compound & space group & case & method & remark & result \\
\hline
low-quartz SiO2(0001) with 2.8 HF per nm² in addition to 9.7 geminal silanols per nm² & - & one impact of a neutral 25 eV Ar atom, normally incident, aim offset 0.1 Å from the highest Si atom, line passing H (1.6 Å above the top) at 1.57 Å and O (1.6 Å above the top) at 1.78 Å, slab 0 K, depth origin at the host's highest atom, increasing downward, negative above & r2SCAN molecular dynamics & one trajectory, not a mean & depth of the impinging particle after 1.2 fs of simulation time -4.47 angstrom; depth of the impinging particle after 7.1 fs of simulation time -3.82 angstrom; depth of the impinging particle after 13 fs of simulation time -3.17 angstrom; depth of the impinging particle after 19 fs of simulation time -2.53 angstrom; depth of the impinging particle after 25.2 fs of simulation time -1.91 angstrom; depth of the impinging particle after 31.6 fs of simulation time -1.30 angstrom \\
La on the Hf sublattice at the 180° domain boundary on (010) in polar orthorhombic HfO2 (Pca2_1, No. 29) & - & same tetragonal pattern either side, aligned polar layers, biaxial strain of -2% across the polar axis, charge state -1, defect position (0, 0, 0) relative to the non-polar parent cell, one defect per 52 Å² of wall, wall stepping with oxygen held in its cation tetrahedron & LDA on r2SCAN+rVV10 geometries & not checked against measurements; may be far too low, as this method favours a form midway through the step & pristine-wall migration barrier for the same area of wall 0.064 eV \\
Ni at the Σ3 (112)[1-10] symmetric tilt grain boundary in fcc Rh & - & substituting for Rh, 5.65 solute atoms per nm² & r2SCAN & the functionals differ on the solute's moment & moment on the Ni solute atom 0.72 Bohr magnetons \\
theta-Al2O3 & C2/m & F on O's site next to N on O's site, charge -1, spin 1/2, on the O site with 3 Al at a mean 1.83 Å and the O site with 4 Al at a mean 1.93 Å, about C1 symmetry, nucleus: Al with 4 O at 1.78 to 1.85 Å, 2.6 Å from the atom with the most spin & r2SCAN on HSE06 geometries & this charge is never the stable one & quadrupole coupling constant C_Q(²⁷Al) 4.34 MHz; spin density integrated over the atom's Voronoi cell 0.201 electrons \\
near-interface C dangling bond (C_3 back-bonds) at SiO2/diamond(111) & - & 0.9 Å into the diamond from interface 1 & TASK & one site in one model; one charge is only metastable; the same calculation in HSE06 failed its lab check on Si and SiC & transition level above valence band of diamond (+1/0) -0.61 eV \\
amorphous oxide with a metal composition of In:Ga:Zn = 10:1:1 & - & 13 O atoms (those within 4 Å of the defect) at interstitial H (charge -1; as H on metal; nearest metals In at 1.8 Å, In at 2.6 Å, In at 2.9 Å, In at 3.0 Å and In at 3.1 Å) & r2SCAN & not checked against measurements; a learned potential made the glass; the structure isn't a minimum in HSE06; usually not the lowest form at this charge; without the cell's charged background, about 0.2 eV higher per unit of positive charge & initial-state ⟨E_B(defect) − E_B(no defect)⟩ for the O 1s level of the same atoms -0.03 eV \\
RuAl (ruthenium aluminide) & No. 221 & vacancy-mediated migration of Y, substituting for Ru, as a complex with a vacant Ru site & r2SCAN & this method missed its lab check; an upper bound & activation energy of diffusion at a fixed vacancy concentration 1.93 eV \\
Pd (palladium) & No. 225 & vacancy-trapped bromine, exposed to Br2 gas at 1 bar, equilibrium vacancy population, compound formation suppressed & r2SCAN & not checked against measurements; run without spin, though r2SCAN would give the crystal moments & log10 of the bromine solubility (atoms per host atom) at 100 °C -19.4; log10 of the bromine solubility (atoms per host atom) at 400 °C -12.2; log10 of the bromine solubility (atoms per host atom) at 800 °C -8.8 \\